compound, symmetry, method, remark, E_f [eV per atom]
GaVO4, "Pnc2, #30", PBEsol, -, -2.17
PbHgTe2, "Amm2, #38", MS-PBEl, doubtful: it includes the strain energy of another functional's geometry, -0.11
Mg3Ag4Al, "I4/mmm, #139", BLYP, doubtful: it includes the strain energy of another functional's geometry, -0.25
ordered HgGeSe0.5S0.5, "Fmm2, #42", r²SCAN, doubtful: it includes the strain energy of another functional's geometry, -0.10
TiAlPt10P2, "I4/mmm, #139", LDA, doubtful: it includes the strain energy of another functional's geometry, -0.66
Ba3Sr3Zn2CdIn3, Imm2, PBEsol, -, -0.32
C20H8O2, "P21/c, #14", LDA, doubtful: it includes the strain energy of another functional's geometry, 0.10
Zr8Ir5RhCo2, "Cm, #8", PET-OMat-S (machine-learned potential), -, -0.74
Rh2CuAl3, "P4/mmm, #123", HSE06, doubtful: it includes the strain energy of another functional's geometry, -0.99
V2CrRu9, "P4/mmm, #123", HSE06, -, 0.07
FeCo4Cu3, "Pmmm, #47", PET-OMat-S (machine-learned potential), -, 0.12
V2Re7, P-3m1, rSCAN, doubtful: it includes the strain energy of another functional's geometry, -0.09